DFT results

- clean, distorted cubic TaN(100) surface, C atom (in C12H30N4W; bonded to 3 H and N; one of 4 alike) of reacted W(NtBu)2(NMe2)2 (split into C10H24N3W (on N and Ta) and C2H6N (on Ta)), coverage 0.65 per nm²: RPBE ΔSCF on r²SCAN+rVV10 geometries (remark: its lab check passed, but had no case like this; the thin slab distorts; the surface is metastable, as it has a lower form; the slab is probably too thin, so it may be 0.4 eV off; other products may be lower) EB(C 1s) (EF = 0, calibrated to one experimental line) 285.81 eV
- bare GaN(10-10), C atom (in CH3; bonded to 3 H, and to Ga of the surface; one of 2 alike) of reacted GaMe3 (split into CH3Ga (on Ga and N) and 2 × CH3 (on Ga)), coverage 1.01 per nm²: PBEsol ΔSCF on r²SCAN+rVV10 geometries (remark: its lab check passed, but had no case like this; other products may be lower) C 1s BE (vs. E_vac of the adsorbate-free surface, one-point calibration to experiment) 288.50 eV
- pristine Cu(111), C atom (bonded to 3 H and C) of intact adsorbed RuCpEt(CO)2, coverage 1.14 per nm²: r²SCAN ΔSCF on r²SCAN+rVV10 geometries (remark: its lab check passed, but had no case like this) EB(C 1s) (EF = 0, calibrated to one experimental line) 284.35 eV
- bare rutile TiO2(110), C atom (in C5HF6O2; bonded to O and 2 C; one of 2 alike) of reacted hexafluoroacetylacetone (enol) (split into C5HF6O2 (on Ti) and H (on O)), coverage 0.87 per nm²: PBEsol ΔSCF on r²SCAN+rVV10 geometries (remark: its lab check passed, but had no case like this; other products may be lower) C 1s BE (vs. E_vac of the adsorbate-free surface, one-point calibration to experiment) 293.04 eV